Simulation summary

According to PBEsol, antipolar orthorhombic ZrO₂ (space group Pbca) in which yttrium and gallium substitute for 3.12% and 3.12% of the cations, respectively, and 1.56% of the oxygen sites are left empty to compensate (0 GPa, Zr₃₀YGaO₆₃ quasirandom supercell, single configuration) (remark: not checked against measurements) has an energy relative to the polar Pca21 phase of -9.3 meV per formula unit.